| formula | symmetry | case | theory | remark | result |
|---|---|---|---|---|---|
| Ag2Au2Sn | P3m1 | lattice parameters set to In2Au2Sn values | r²SCAN | - | average nearest-neighbor distance 2.843 Å; average Ag-site bond length (first coordination sphere) 2.969 Å |
| Sr2NiCuP2 | P-6m2 | - | MS0 | - | E_form -0.80 eV per atom |
| Sn2Pb2GeSTe4 | Imm2 | +1% biaxial strain in the (001) plane, other dimensions held | GGA-PBEsol | doubtful | effective mass of electrons 0.19 m₀ |
| germanium | C2/m | - | r²SCAN | - | theoretical electronic band gap 0.37 eV |
| Te2O2SeS | Pm | under biaxial strain of +2% in the (001) plane | rev-vdW-DF2 | doubtful: it relaxed to a cell whose proportions differ from the given one's by over 8% | hole effective mass (harmonic mean over directions) 0.535 m₀; median of the energy distribution of optical transitions 3.102 eV; total energy per atom referenced to zero strain 3.621 meV per atom; average in-plane normal stress (+ tensile, − compressive) 1.565 GPa |
| Au2MgSiS3Se | Cm | - | WC | - | effective mass of electrons 0.43 m₀ |
| Ga5NPAs3 | Imm2 | - | mBJ | - | hole effective mass (harmonic mean over directions) 0.224 m₀ |
| CoCr2TiSe6 | R3 | - | PET-OMat-S (machine-learned potential) | - | G_H 37.20 GPa; Young's modulus (Voigt–Reuss–Hill average) 95.02 GPa; elastic constant C11 112.3 GPa; elastic constant C12 51.89 GPa; elastic constant C13 51.30 GPa; elastic constant C33 106.5 GPa |